Relaxed structures from a DFT study of MoCl5 adsorbed on Si-terminated Mo3Si(110) precovered with 3.0 N(CH3)2 per nm²

They can include metastable forms and reference structures, such as a clean host or a free molecule. Learned potentials proposed many of the starting structures, and made any amorphous part.

A slab (C8Cl5H24Mo49N4Si24, net moment 0.8 μB), relaxed in rev-vdW-DF2 with the first 32 atoms held:
114
Lattice="11.9807 0 0 -3.9936 11.2955 0 0 0 25" pbc="T T F"
Si 5.99 0 6
Si 9.984 1.412 6
Si 1.997 2.824 6
Si 5.99 4.236 6
Si -1.997 5.648 6
Si 1.997 7.06 6
Si 5.99 8.472 6
Si -1.997 9.884 6
Mo 0.499 0.706 6.865
Mo 3.494 0.706 6.865
Mo -0.499 3.53 6.865
Mo 8.486 3.53 6.865
Mo 4.493 6.354 6.865
Mo 7.488 6.354 6.865
Mo 0.499 9.178 6.865
Mo 3.494 9.178 6.865
Mo 7.987 0.706 7.729
Mo 5.99 2.118 7.729
Mo 3.994 3.53 7.729
Mo 1.997 4.942 7.729
Mo 0 6.354 7.729
Mo -1.997 7.766 7.729
Mo 7.987 9.178 7.729
Mo 5.99 10.589 7.729
Mo 1.498 2.118 8.594
Mo 10.483 2.118 8.594
Mo 6.489 4.942 8.594
Mo 9.485 4.942 8.594
Mo 2.496 7.766 8.594
Mo 5.491 7.766 8.594
Mo -1.498 10.589 8.594
Mo 1.498 10.589 8.594
Si 0.001 0.001 9.447
Si 3.982 1.401 9.439
Si 8.007 2.816 9.427
Si 4.001 5.662 9.431
Si 7.97 7.059 9.425
Si 0.002 8.474 9.431
Si 0.008 4.242 9.465
Si 3.995 9.877 9.457
Mo 9.46 0.598 10.323
Mo 6.543 0.767 10.319
Mo 5.411 3.451 10.265
Mo 2.532 3.592 10.339
Mo -1.431 6.4 10.323
Mo -2.59 9.104 10.268
Mo 6.534 9.269 10.347
Mo 1.471 6.295 10.354
Mo -0.02 2.095 11.149
Mo 8.002 4.938 11.097
Mo 6.011 6.365 11.144
Mo 0 10.584 11.117
Mo 1.993 0.694 11.151
Mo 10.002 3.548 11.176
Mo 4.017 7.795 11.186
Mo 2.006 9.178 11.151
Mo 7.548 2.247 11.955
Mo 3.586 5.066 11.996
Mo -0.391 7.828 12.009
Mo 4.373 2.035 12.114
Mo 0.473 4.869 12.148
Mo 8.419 7.593 12.06
Mo 4.423 10.449 12.248
Mo 7.561 10.74 12.288
Si 5.914 4.159 12.609
Si -2.025 9.711 12.592
Si 5.949 0.089 12.723
Si 9.868 1.343 12.705
Si 2.022 2.81 12.741
Si -1.891 5.72 12.799
Si 6.105 8.523 12.767
Si 2.041 7.066 12.879
N 5.076 0.954 14.109
N 1.252 3.726 14.122
H -0.524 2.647 14.166
H 7.868 4.612 14.201
N 9.103 6.336 14.204
H -0.543 10.889 14.222
H 6.72 2.213 14.597
H 3.071 4.712 14.591
N 2.198 7.402 14.594
H 0.388 8.47 14.649
Mo 5.969 10.681 14.591
Cl 3.612 10.256 14.655
Cl -3.636 11.05 14.702
H 4.147 6.647 14.818
H -1.592 7.924 14.751
C 4.017 0.269 14.872
C 0.122 3.17 14.866
C 8.234 5.372 14.901
Cl 9.354 1.769 14.968
Cl 6.328 8.272 15.032
C 5.851 1.751 15.08
C 2.178 4.312 15.092
C -2.247 7.187 15.226
H 3.32 1.016 15.289
H -0.451 3.985 15.341
C 1.14 8.05 15.338
H 7.373 5.885 15.358
C 3.35 7.105 15.42
H 5.211 2.551 15.488
H 0.454 2.464 15.647
H 1.671 5.126 15.628
H 8.802 4.863 15.701
H 0.461 10.986 15.705
H 2.502 3.545 15.821
H 8.955 7.728 15.785
H 6.211 1.112 15.904
H -1.659 6.575 15.936
H 3.749 8.024 15.876
H 1.548 8.884 15.939
H 0.629 7.355 16.033
H 3.099 6.419 16.251
Cl 5.944 10.71 17

A slab (C8Cl5H24Mo49N4Si24), relaxed in rev-vdW-DF2 with the first 32 atoms held:
114
Lattice="11.9807 0 0 -3.9936 11.2955 0 0 0 25" pbc="T T F"
Si 5.99 0 6
Si 9.984 1.412 6
Si 1.997 2.824 6
Si 5.99 4.236 6
Si -1.997 5.648 6
Si 1.997 7.06 6
Si 5.99 8.472 6
Si -1.997 9.884 6
Mo 0.499 0.706 6.865
Mo 3.494 0.706 6.865
Mo -0.499 3.53 6.865
Mo 8.486 3.53 6.865
Mo 4.493 6.354 6.865
Mo 7.488 6.354 6.865
Mo 0.499 9.178 6.865
Mo 3.494 9.178 6.865
Mo 7.987 0.706 7.729
Mo 5.99 2.118 7.729
Mo 3.994 3.53 7.729
Mo 1.997 4.942 7.729
Mo 0 6.354 7.729
Mo -1.997 7.766 7.729
Mo 7.987 9.178 7.729
Mo 5.99 10.589 7.729
Mo 1.498 2.118 8.594
Mo 10.483 2.118 8.594
Mo 6.489 4.942 8.594
Mo 9.485 4.942 8.594
Mo 2.496 7.766 8.594
Mo 5.491 7.766 8.594
Mo -1.498 10.589 8.594
Mo 1.498 10.589 8.594
Si 4.001 1.412 9.438
Si 7.99 2.822 9.427
Si 0.006 4.223 9.43
Si 7.963 7.06 9.424
Si -0.006 8.459 9.45
Si 3.98 9.882 9.436
Si -0.002 0.008 9.46
Si 3.998 5.643 9.453
Mo 9.425 0.627 10.312
Mo 6.551 0.8 10.299
Mo 5.446 3.45 10.322
Mo 1.449 6.286 10.328
Mo -1.461 6.4 10.32
Mo -2.553 9.112 10.313
Mo 6.507 9.29 10.322
Mo 2.574 3.586 10.352
Mo 2.011 0.708 11.139
Mo 9.966 3.519 11.127
Mo 7.975 4.916 11.123
Mo 1.986 9.163 11.128
Mo -0.007 10.587 11.119
Mo 0.022 2.125 11.159
Mo 5.986 6.371 11.161
Mo 4.003 7.784 11.158
Mo 0.401 4.836 12.008
Mo 8.412 7.63 11.961
Mo 4.404 1.993 12.147
Mo 3.552 5.102 12.095
Mo -0.45 7.782 12.117
Mo 7.571 2.268 12.167
Mo 4.42 10.454 12.195
Mo 7.626 10.717 12.194
Si 5.962 0.089 12.614
Si 9.99 1.362 12.644
Si 5.916 4.18 12.674
Si 1.939 7.052 12.748
Si -1.981 9.799 12.708
Si 2.048 2.885 12.789
Si 9.956 5.607 12.839
Si 6.115 8.577 12.759
N 3.256 2.323 14.13
N -1.174 8.894 14.107
H 2.645 0.305 14.224
N 2.657 6.229 14.208
H 4.365 7.422 14.299
H 0.613 10.017 14.262
N 9.559 5.098 14.475
H 7.651 5.99 14.473
H 8.986 7.896 14.534
Cl 3.301 10.153 14.548
Mo 5.58 11.014 14.499
Cl 8.095 1.909 14.617
H 0.977 4.989 14.587
Cl -0.016 0.086 14.655
H -0.775 3.793 14.665
H 3.939 4.259 14.679
C 3.028 1.085 14.887
C -0.023 9.38 14.883
C 3.714 6.88 14.983
C 3.841 3.259 15.109
C 8.316 5.426 15.145
C 1.669 5.65 15.129
C -2.086 8.233 15.052
Cl 6.341 8.666 15.093
H 0.573 8.519 15.226
H 3.99 0.763 15.314
C 10.457 4.303 15.294
H 4.846 2.901 15.392
H 7.791 4.503 15.455
H 4.317 6.13 15.525
H -1.591 7.357 15.5
H 1.077 6.444 15.622
H 2.307 1.25 15.706
H 3.302 7.59 15.721
H 9.895 3.521 15.831
H -2.393 8.938 15.845
H -0.357 9.941 15.772
H 2.168 5.065 15.913
H 3.216 3.293 16.018
H -0.994 4.918 16.05
H 8.484 6.037 16.053
Cl 9.387 0.048 16.85

A slab (C8Cl5H24Mo49N4Si24), relaxed in rev-vdW-DF2 with the first 32 atoms held:
114
Lattice="11.9807 0 0 -3.9936 11.2955 0 0 0 25" pbc="T T F"
Si 5.99 0 6
Si 9.984 1.412 6
Si 1.997 2.824 6
Si 5.99 4.236 6
Si -1.997 5.648 6
Si 1.997 7.06 6
Si 5.99 8.472 6
Si -1.997 9.884 6
Mo 0.499 0.706 6.865
Mo 3.494 0.706 6.865
Mo -0.499 3.53 6.865
Mo 8.486 3.53 6.865
Mo 4.493 6.354 6.865
Mo 7.488 6.354 6.865
Mo 0.499 9.178 6.865
Mo 3.494 9.178 6.865
Mo 7.987 0.706 7.729
Mo 5.99 2.118 7.729
Mo 3.994 3.53 7.729
Mo 1.997 4.942 7.729
Mo 0 6.354 7.729
Mo -1.997 7.766 7.729
Mo 7.987 9.178 7.729
Mo 5.99 10.589 7.729
Mo 1.498 2.118 8.594
Mo 10.483 2.118 8.594
Mo 6.489 4.942 8.594
Mo 9.485 4.942 8.594
Mo 2.496 7.766 8.594
Mo 5.491 7.766 8.594
Mo -1.498 10.589 8.594
Mo 1.498 10.589 8.594
Si 3.991 1.409 9.431
Si 8.003 2.824 9.425
Si -0.007 4.222 9.431
Si 7.967 7.068 9.427
Si 0.012 8.483 9.439
Si 3.992 9.883 9.446
Si 0 0.007 9.458
Si 3.985 5.641 9.463
Mo 9.442 0.615 10.347
Mo 6.583 0.778 10.268
Mo 5.423 3.483 10.323
Mo 1.461 6.292 10.339
Mo -1.417 6.432 10.265
Mo -2.549 9.117 10.318
Mo 6.513 9.285 10.325
Mo 2.522 3.588 10.354
Mo 9.963 3.52 11.144
Mo 7.972 4.945 11.097
Mo 4.013 7.787 11.148
Mo -0.001 10.595 11.119
Mo 1.988 0.705 11.153
Mo -0.024 2.089 11.185
Mo 5.971 6.334 11.175
Mo 2 9.191 11.152
Mo 4.384 2.055 12.009
Mo 0.408 4.82 11.996
Mo 8.426 7.639 11.955
Mo 7.553 2.289 12.058
Mo 3.518 5.012 12.147
Mo -0.378 7.849 12.114
Mo 4.428 10.443 12.285
Mo 7.548 10.728 12.254
Si 6.019 0.173 12.596
Si -1.921 5.726 12.608
Si 1.975 7.076 12.742
Si 6.101 8.531 12.704
Si -1.96 9.793 12.726
Si 9.87 1.371 12.765
Si 5.883 4.163 12.799
Si 1.952 2.817 12.88
N 2.74 6.158 14.124
N -1.082 8.93 14.109
N 6.866 3.555 14.209
H 8.099 5.28 14.202
H 4.535 7.207 14.166
H 0.535 10.302 14.222
N 1.789 2.496 14.597
H 0.912 5.188 14.594
H 9.261 7.663 14.599
Mo 6.011 10.511 14.561
H 3.608 1.445 14.673
Cl 3.636 10.126 14.691
Cl -3.61 10.929 14.651
H 5.587 1.962 14.756
H -0.167 3.24 14.801
C 7.734 4.521 14.904
C 3.876 6.703 14.868
C -0.028 9.623 14.873
Cl 9.631 1.619 15.025
Cl 6.624 8.123 14.951
C 1.808 5.582 15.095
C -1.855 8.132 15.082
C 6.236 2.705 15.231
H 0.672 8.882 15.292
C 2.844 1.857 15.353
C 0.627 2.787 15.412
H 8.596 4.01 15.361
H 4.432 5.883 15.354
H -1.211 7.337 15.494
H 2.307 4.767 15.635
H 3.552 7.423 15.64
H 7.167 5.031 15.704
H -0.471 10.201 15.703
H 7.015 2.169 15.795
H 1.489 6.355 15.82
H 2.437 1.02 15.949
H 0.229 1.867 15.866
H 5.642 3.316 15.937
H -2.22 8.772 15.903
H 3.341 2.557 16.053
H 0.867 3.477 16.243
Cl 6.034 10.472 16.976

A slab (C8Cl5H24Mo49N4Si24), relaxed in rev-vdW-DF2 with the first 32 atoms held:
114
Lattice="11.9807 0 0 -3.9936 11.2955 0 0 0 25" pbc="T T F"
Si 5.99 0 6
Si 9.984 1.412 6
Si 1.997 2.824 6
Si 5.99 4.236 6
Si -1.997 5.648 6
Si 1.997 7.06 6
Si 5.99 8.472 6
Si -1.997 9.884 6
Mo 0.499 0.706 6.865
Mo 3.494 0.706 6.865
Mo -0.499 3.53 6.865
Mo 8.486 3.53 6.865
Mo 4.493 6.354 6.865
Mo 7.488 6.354 6.865
Mo 0.499 9.178 6.865
Mo 3.494 9.178 6.865
Mo 7.987 0.706 7.729
Mo 5.99 2.118 7.729
Mo 3.994 3.53 7.729
Mo 1.997 4.942 7.729
Mo 0 6.354 7.729
Mo -1.997 7.766 7.729
Mo 7.987 9.178 7.729
Mo 5.99 10.589 7.729
Mo 1.498 2.118 8.594
Mo 10.483 2.118 8.594
Mo 6.489 4.942 8.594
Mo 9.485 4.942 8.594
Mo 2.496 7.766 8.594
Mo 5.491 7.766 8.594
Mo -1.498 10.589 8.594
Mo 1.498 10.589 8.594
Si 3.984 1.392 9.442
Si 7.982 2.82 9.448
Si -0.003 4.243 9.417
Si 3.996 5.656 9.43
Si 7.997 7.054 9.413
Si 3.967 9.879 9.438
Si 0.016 8.479 9.485
Si 7.982 11.274 9.452
Mo 9.417 0.64 10.307
Mo 6.497 0.806 10.332
Mo 5.437 3.441 10.304
Mo 2.583 3.599 10.265
Mo 1.438 6.285 10.344
Mo -1.406 6.455 10.345
Mo -2.514 9.092 10.328
Mo 6.539 9.226 10.328
Mo 1.993 0.688 11.132
Mo -0.007 2.106 11.1
Mo 9.99 3.522 11.132
Mo 7.997 4.945 11.104
Mo 5.978 6.352 11.113
Mo 4.005 7.756 11.152
Mo 1.985 9.171 11.207
Mo 0.01 10.576 11.207
Mo 0.395 4.783 12.014
Mo 8.389 7.64 11.989
Mo 4.433 10.467 11.978
Mo 3.591 5.047 12.13
Mo 7.529 10.671 12.102
Mo 4.445 1.999 12.201
Mo 7.603 2.263 12.182
Mo -0.404 7.86 12.41
Si 1.994 2.908 12.573
Si 6.025 4.222 12.625
Si 9.962 1.365 12.712
Si -1.984 5.697 12.662
Si 2.051 6.965 12.709
Si -2.136 9.863 12.709
Si 6.107 0.091 12.778
Si 6.013 8.465 12.851
N 10.779 0.679 14.177
H 0.592 4.952 14.244
N 0.965 7.086 14.179
N -1.476 9.102 14.226
H 0.404 2.054 14.258
H 8.975 7.651 14.438
Mo 5.601 2.629 14.495
H 7.31 6.46 14.492
N 5.785 7.927 14.509
Cl 3.297 1.874 14.552
Cl 8.025 2.933 14.632
Cl 4.137 4.827 14.596
H -0.063 10.641 14.593
H 5.122 10.75 14.609
H 3.934 8.901 14.705
H 1.523 9.05 14.76
C -0.225 1.469 14.937
C 0.627 5.844 14.905
Cl 6.279 0.228 15.105
C -2.433 8.356 15.052
C -0.881 10.131 15.103
C 5.959 11.229 15.134
C 6.64 6.976 15.2
C 1.314 8.075 15.212
C 4.632 8.293 15.298
H -0.358 5.936 15.387
H -1.653 10.872 15.365
H 0.42 0.801 15.53
H -0.742 2.162 15.627
H 4.11 7.377 15.629
H -3.137 9.046 15.554
H 6.565 10.445 15.618
H 1.403 5.621 15.658
H 6.03 6.2 15.69
H 2.193 7.735 15.776
H -1.9 7.768 15.82
H 9.535 0.609 15.901
H 0.484 8.162 15.922
H 7.25 7.462 15.985
H -0.516 9.703 16.045
H 4.904 8.866 16.207
Cl 5.425 2.946 16.851

A slab (C8Cl5H24Mo49N4Si24, net moment 0.6 μB), relaxed in rev-vdW-DF2 with the first 32 atoms held:
114
Lattice="11.9807 0 0 -3.9936 11.2955 0 0 0 25" pbc="T T F"
Si 5.99 0 6
Si 9.984 1.412 6
Si 1.997 2.824 6
Si 5.99 4.236 6
Si -1.997 5.648 6
Si 1.997 7.06 6
Si 5.99 8.472 6
Si -1.997 9.884 6
Mo 0.499 0.706 6.865
Mo 3.494 0.706 6.865
Mo -0.499 3.53 6.865
Mo 8.486 3.53 6.865
Mo 4.493 6.354 6.865
Mo 7.488 6.354 6.865
Mo 0.499 9.178 6.865
Mo 3.494 9.178 6.865
Mo 7.987 0.706 7.729
Mo 5.99 2.118 7.729
Mo 3.994 3.53 7.729
Mo 1.997 4.942 7.729
Mo 0 6.354 7.729
Mo -1.997 7.766 7.729
Mo 7.987 9.178 7.729
Mo 5.99 10.589 7.729
Mo 1.498 2.118 8.594
Mo 10.483 2.118 8.594
Mo 6.489 4.942 8.594
Mo 9.485 4.942 8.594
Mo 2.496 7.766 8.594
Mo 5.491 7.766 8.594
Mo -1.498 10.589 8.594
Mo 1.498 10.589 8.594
Si 3.997 1.403 9.413
Si 8.018 2.834 9.427
Si -0.015 4.234 9.434
Si 7.962 7.056 9.443
Si -0.011 8.473 9.442
Si 4.015 9.875 9.444
Si 3.997 5.667 9.451
Si 7.987 11.289 9.461
Mo 9.474 0.598 10.332
Mo 6.583 0.778 10.259
Mo 5.426 3.473 10.307
Mo 2.526 3.584 10.309
Mo 1.451 6.298 10.325
Mo -1.459 6.429 10.323
Mo -2.569 9.094 10.295
Mo 6.538 9.254 10.358
Mo 1.99 0.706 11.13
Mo 7.977 4.93 11.128
Mo 2.022 9.209 11.11
Mo 0.013 10.598 11.126
Mo 0.001 2.101 11.171
Mo 9.979 3.539 11.169
Mo 5.989 6.33 11.188
Mo 4.03 7.802 11.199
Mo 4.395 2.038 11.986
Mo 7.515 2.221 11.998
Mo 0.445 4.82 11.996
Mo 3.469 5.008 12.022
Mo 8.398 7.588 12.086
Mo -0.372 7.862 12.085
Mo 4.447 10.475 12.257
Mo 7.581 10.713 12.292
Si 6.011 0.154 12.609
Si -1.981 9.761 12.609
Si 9.915 1.374 12.716
Si 2.027 7.087 12.72
Si 5.887 4.153 12.804
Si -1.879 5.751 12.764
Si 6.096 8.507 12.795
Si 2.013 2.853 12.871
N 0.93 7.461 14.147
H 8.062 4.654 14.195
N 9.123 6.475 14.15
H 1.136 9.559 14.306
H 3.95 1.716 14.546
N 5.612 4.125 14.541
H 0.682 5.38 14.506
H 4.294 5.771 14.471
N 1.995 2.512 14.591
Mo 5.981 10.665 14.588
H -1.633 8.109 14.724
Cl 3.628 10.398 14.689
Cl -3.62 10.882 14.697
Cl 9.709 1.839 14.928
H 6.861 2.462 14.894
C 8.32 5.477 14.869
H 0.103 3.341 14.971
C 1.029 8.685 14.958
C 0.786 6.319 15.07
Cl 5.997 8.21 15.055
C 3.047 1.719 15.189
C 4.652 5.003 15.184
C -2.383 7.44 15.156
H 2.75 0.663 15.34
H 7.398 5.928 15.262
C 0.933 2.865 15.512
C 6.265 3.203 15.45
H 8.747 8.046 15.504
H 3.774 4.441 15.553
H 0.108 8.804 15.552
H 8.909 5.07 15.712
H 1.682 6.234 15.712
H -0.094 6.442 15.714
H 1.884 8.633 15.652
H 0.525 1.976 16.023
H 5.105 5.54 16.04
H -1.965 6.914 16.032
H 5.527 2.651 16.058
H 3.336 2.134 16.173
H 6.941 3.728 16.151
H 1.299 3.565 16.29
Cl 5.988 10.729 16.996

A slab (C8H24Mo48N4Si24), relaxed in rev-vdW-DF2 with the first 32 atoms held:
108
Lattice="11.9807 0 0 -3.9936 11.2955 0 0 0 25" pbc="T T F"
Si 5.99 0 6
Si 9.984 1.412 6
Si 1.997 2.824 6
Si 5.99 4.236 6
Si -1.997 5.648 6
Si 1.997 7.06 6
Si 5.99 8.472 6
Si -1.997 9.884 6
Mo 0.499 0.706 6.865
Mo 3.494 0.706 6.865
Mo -0.499 3.53 6.865
Mo 8.486 3.53 6.865
Mo 4.493 6.354 6.865
Mo 7.488 6.354 6.865
Mo 0.499 9.178 6.865
Mo 3.494 9.178 6.865
Mo 7.987 0.706 7.729
Mo 5.99 2.118 7.729
Mo 3.994 3.53 7.729
Mo 1.997 4.942 7.729
Mo 0 6.354 7.729
Mo -1.997 7.766 7.729
Mo 7.987 9.178 7.729
Mo 5.99 10.589 7.729
Mo 1.498 2.118 8.594
Mo 10.483 2.118 8.594
Mo 6.489 4.942 8.594
Mo 9.485 4.942 8.594
Mo 2.496 7.766 8.594
Mo 5.491 7.766 8.594
Mo -1.498 10.589 8.594
Mo 1.498 10.589 8.594
Si 0.012 0.002 9.434
Si 3.984 1.402 9.448
Si 7.996 2.821 9.43
Si 4.003 5.652 9.43
Si 7.987 7.059 9.437
Si 0.005 8.477 9.434
Si 3.986 9.874 9.43
Si 0.002 4.249 9.475
Mo 9.428 0.608 10.304
Mo 6.529 0.785 10.337
Mo 5.424 3.441 10.286
Mo 2.534 3.588 10.336
Mo 1.464 6.296 10.342
Mo -1.445 6.412 10.343
Mo -2.565 9.095 10.308
Mo 6.566 9.251 10.327
Mo -0.007 2.102 11.128
Mo 7.997 4.942 11.119
Mo 6.01 6.364 11.139
Mo 4.009 7.795 11.137
Mo 0.005 10.589 11.128
Mo 1.996 0.7 11.168
Mo 9.993 3.53 11.173
Mo 2.022 9.192 11.153
Mo 7.567 2.225 12.014
Mo 3.571 5.054 11.992
Mo -0.382 7.847 12.01
Mo 4.403 2.018 12.15
Mo 4.435 10.531 12.119
Mo 7.547 10.642 12.115
Mo 0.458 4.89 12.172
Mo 8.408 7.612 12.15
Si 5.916 4.159 12.63
Si 9.932 1.318 12.66
Si 6.045 8.539 12.701
Si -2.042 9.769 12.653
Si 6 0.039 12.761
Si 2.022 2.841 12.759
Si -1.93 5.672 12.782
Si 2.025 7.031 12.858
N 5.147 0.969 14.15
H -0.615 2.544 14.24
N 1.167 3.683 14.167
H 7.478 5.219 14.242
N 9.134 6.535 14.159
H -0.588 11.064 14.285
N 2.388 7.509 14.527
H 6.923 2.067 14.581
H 2.958 4.713 14.637
H 4.236 6.497 14.598
H -1.156 7.728 14.623
H 0.7 8.752 14.676
C 4.05 0.375 14.932
C 0.089 3.031 14.923
C 8.088 5.83 14.917
H 4.326 8.219 15.035
C 6.025 1.685 15.092
C 2.053 4.342 15.139
C -2.021 7.275 15.126
C 3.693 7.304 15.113
H 2.236 9.546 15.095
C 1.671 8.587 15.166
H 3.439 1.18 15.377
H 7.434 6.563 15.419
H 5.49 2.547 15.526
H -0.457 3.789 15.51
H 0.495 2.27 15.617
H 1.541 5.2 15.603
H -2.612 8.086 15.586
H 8.54 5.17 15.683
H 0.452 11.04 15.749
H 6.348 1.007 15.904
H 2.36 3.625 15.925
H -1.652 6.597 15.92
H 3.606 7.046 16.187
H 1.5 8.374 16.239
